Calculated properties

Compound & Space group & System & Functional & Result \\
\hline
CsGeI2Br & P4/mmm & - & r2SCAN & average electron effective mass 0.10 m0 \\
TaMoS$_4$ & P$\bar{6}$m2 & (0001) in-plane biaxial strain of +1% & PBE+D3(BJ) & cell parameter a 3.259 Å; lattice constant c 11.97 Å; density 6.112 g/cm^3; average nearest-neighbor distance 2.440 Å; smallest first-neighbour distance of tantalum 2.457 Å; longest Ta–X distance (X = first-shell neighbor) 2.457 Å \\